Within r2SCAN+rVV10, Hg2CdSe3 [Cc] is found to have a first-neighbor distance r(Cd–Se) of 2.64 Å and a first-neighbor distance r(Hg–Se) of 2.66 Å. Ba2CuScO4 [P4/mmm] was studied in r²SCAN, where its first-neighbor distance r(Cu–O) equals 1.79 Å, its first-neighbor distance r(Sc–O) equals 2.07 Å and its first-neighbor distance r(Ba–O) equals 2.77 Å. Within r²SCAN, RhAsS [Pca21] is found to have a first-neighbor distance r(As–S) of 2.29 Å and a first-neighbor distance r(Rh–S) of 2.42 Å. Within r²SCAN, Sr2Zn2P3 [C2/m] is found to have a minimum P–P interatomic distance of 2.26 Å, a first-neighbor distance r(Zn–P) of 2.43 Å and a first-neighbor distance r(Sr–P) of 3.01 Å. Within r2SCAN+rVV10, UO2(SeO3) [P2_1/m] is found to have a first-neighbor distance r(Se–O) of 1.72 Å and a first-neighbor distance r(U–O) of 1.77 Å. IrSiS [P2_1/c] was studied in r²SCAN, where its first-neighbor distance r(Si–S) equals 2.27 Å and its first-neighbor distance r(Ir–Si) equals 2.32 Å. Within r²SCAN, KSeO2F [P2_1/m] is found to have a first-neighbor distance r(Se–O) of 1.64 Å, a first-neighbor distance r(Se–F) of 1.90 Å and a first-neighbor distance r(K–O) of 2.82 Å. Sr3P2S8 [R-3c] was studied in r2SCAN+rVV10, where its first-neighbor distance r(P–S) equals 2.04 Å and its first-neighbor distance r(Sr–S) equals 2.94 Å.